First-principles data

We ran BEEF-vdW on Pt2Cu5Ni (space group I4/mmm) (-2% biaxial strain in the (100) plane) and found that its strain energy per atom is 8.392 meV atom⁻¹ and its direction-averaged in-plane stress σ_ip (positive for tension) is -5.074 GPa.
We ran HISS on rhombohedral Cd3GeI8 (space group R-3m) (ε_biax = +1% in the (0001) plane, all other strains zero) and found that its theoretical lowest direct bandgap is 3.528 eV.
When Ga0.8In0.2As (alloy, F-43m) is measured, the band gap is 1.13 eV (film, 300 K, direct; epitaxial single crystal on (100) GaAs, n = 1e17-1e18 cm-3, electroreflectance). We ran HISS on InGa4As5 (space group R3m) and found that its theoretical band gap is 1.16 eV.
We ran r2SCAN on ZrVO4 (space group Pc) and found that its total magnetic moment per atom is 0.17 μ_B/atom.
When tetragonal Lu3Ni2Rh (space group P4/mmm) (using the Sc3RhNi2 cell parameters) is calculated with HSE06 (remark: without LO-TO splitting), the ω_max(Γ) is 185 cm^-1.
We ran optB88-vdW on AuVO3 (space group Cm) and found that its formation energy from the elements is -1.72 eV per atom.
We ran HSE06 on monoclinic ordered Sn0.5Si2.5Pb (space group Cm) and found that its V/N is 26.1 Å³/atom.
We ran PET-MAD-S 1.6 (machine-learned potential) on In6AlP7 (space group I-4m2) and found that its G_H is 32.15 GPa, its Young's modulus (Voigt–Reuss–Hill average) is 83.07 GPa, its elastic stiffness constant C11 is 116.8 GPa, its elastic stiffness constant C12 is 29.54 GPa, its elastic stiffness constant C13 is 52.97 GPa and its elastic stiffness constant C33 is 94.14 GPa.
When tetragonal Bi2Mg2Sr (space group I4/mmm) (ε_biax = +1% in the (001) plane) is calculated with SevenNet-l3i5+D3(BJ) (machine-learned potential) (remark: without LO-TO splitting), the ω_max(Γ) is 216 cm^-1.
When tetragonal GaLiMg2S4 (space group I-42m) is calculated with r2SCAN, the minimum optical phonon frequency ω_min at the Γ point (imaginary modes negative) is 125.8 cm^-1, the ε_∞ (isotropic average) is 4.088, the isotropically averaged refractive index n(λ → ∞) is 2.022 and the extraordinary minus ordinary refractive index is 0.029.
When tetragonal GeHfTa (space group I4/mmm) is calculated with rev-vdW-DF2, the DOS within ~0.4 eV of E_F is 0.479 states/eV per atom.
When tetragonal BaCo2Si2 (space group I4/mmm) is calculated with PET-OMat-S (machine-learned potential), the G_H is 48.79 GPa, the Young's modulus (Voigt–Reuss–Hill average) is 120.3 GPa, the elastic stiffness constant C11 is 154.1 GPa, the elastic stiffness constant C12 is 50.69 GPa, the elastic stiffness constant C13 is 45.08 GPa and the elastic stiffness constant C33 is 100.3 GPa.
When rhombohedral B2PSb (space group R3m) is calculated with PBEsol+D3, the theoretical band gap is 0.32 eV.
When Pt3RhCu2Al6 (space group I4mm) (-2% biaxial strain in the (001) plane) is calculated with r2SCAN, the minimum optical phonon frequency ω_min at the Γ point (imaginary modes negative) is 59.88 cm^-1.
We ran PET-OMat-S+D3(BJ) (machine-learned potential) on HgZn4Se2Te3 (space group R3m) (-1.2% uniaxial strain along [11-20]) (remark: without LO-TO splitting) and found that its ω_max(Γ) is 216 cm^-1.
We ran r2SCAN+rVV10 on CaZrCu2 (space group P4/mmm) (on the lattice of CaZrIr2) (remark: doubtful) and found that its avg. Fermi velocity v_F is 3.402 10⁵ m/s.
We ran HSE12s+SOC on tetragonal GeTiZr (space group P4/nmm) and found that its DOS within ~0.4 eV of E_F is 0.703 states/eV per atom.
When B2 CoTi (space group Pm-3m) (ε_biax = +3% in the (110) plane, all other strains zero) is calculated with r2SCAN, the DOS within ~0.2 eV of E_F is 0.575 states/eV per atom, the avg. Fermi velocity v_F is 4.092 10⁵ m/s, the DOS spin polarization near E_F is 64.33 %, the largest atomic spin magnetic moment is 1.496 Bohr magnetons, the strain energy per atom is 26.31 meV atom⁻¹ and the direction-averaged in-plane stress σ_ip (positive for tension) is 9.762 GPa.
We ran HSE06 on orthorhombic Ca2MgRh2 (space group Immm) and found that its theoretical band gap is 0.00 eV.
When tetragonal ruthenium dioxide (space group P42/mnm) (ε_biax = +2% in the (110) plane) is calculated with optB88-vdW, the DOS within ~0.2 eV of E_F is 0.594 states/eV per atom.
We ran PBEsol on tetragonal ordered Al0.5In0.5Sb (space group P-4m2) and found that its average κ_L at room temperature is 13.35 W m-1 K-1, its phonon thermal conductivity κ_ph in the plane normal to c at room temperature is 14.11 W m-1 K-1, its κ_L along the c axis at room temperature is 11.84 W m-1 K-1 and its directionally averaged lattice thermal conductivity at room temperature without isotope scattering is 13.43 W m-1 K-1.
We ran HSE06 on rhombohedral B2NP (space group R3m) (ε_biax = -0.75% in the (0001) plane) and found that its theoretical lowest direct bandgap is 2.268 eV, its strain energy per atom is 1.727 meV atom⁻¹ and its direction-averaged in-plane stress σ_ip (positive for tension) is -4.299 GPa.
When tetragonal Ca2IrNiO6 (space group I4/m) is calculated with HSE06 (remark: doubtful: the run may have ended in a false, metastable or unconverged electronic or spin state), the theoretical band gap is 0.49 eV.
When hexagonal B2Rh3Sc (space group P6/mmm) ([0001]–[1-100] shear strain: +1.5%) is calculated with HSE06, the DOS within ~0.2 eV of E_F is 0.283 states/eV per atom, the strain energy per atom is 1.108 meV atom⁻¹ and the stress in shear is 1.911 GPa.
When orthorhombic In6PSb5 (space group C222) (pressurized to 1.5 GPa) is calculated with PET-OMat-S (machine-learned potential), the V/N is 33.5 Å³/atom.
When Co3N (space group P6322) (-2.25% biaxial strain in the (11-20) plane) is calculated with PBEsol, the minimum optical phonon frequency ω_min at the Γ point (imaginary modes negative) is 156.4 cm^-1.
When orthorhombic GaO4ScZn (space group Imma) is calculated with BEEF-vdW, the V/N is 11.6 Å³/atom.
We ran HSE06 on Cu4As (space group I4/m) (+1.2% uniaxial strain along [110]) and found that its theoretical band gap is 0.00 eV.
When orthorhombic magnesium silicon nitride (space group Pna21) is calculated with MS-PBEl, the V/N is 10.8 Å³/atom.
We ran N12 on monoclinic AlSr2Zn3 (space group Cm) and found that its formation energy from the elements is -0.15 eV per atom.
We ran PBEsol on orthorhombic InLa2 (space group Cmcm) (remark: without LO-TO splitting) and found that its ω_max(Γ) is 129 cm^-1.
We ran LDA on tetragonal BaGa2Ge2Sr (space group P4mm) and found that its formation energy from the elements is -0.43 eV per atom.